Simulation summary

Formula & Case & Functional & Mean Bader net atomic charge on vanadium [e] & Mean Bader net atomic charge on zirconium [e] & Mean Bader net atomic charge on oxygen [e] & Mean Bader net atomic charge on nitrogen [e] \\
\hline
antipolar o-ZrO$_2$ (Pbca) doped with 3.12 cat.% V and with N on 1.56% of the anion sites & stress-free, one quasi-random Zr31VO63N cell & r2SCAN+rVV10 & 2.16 & 2.69 & -1.34 & -1.14 \\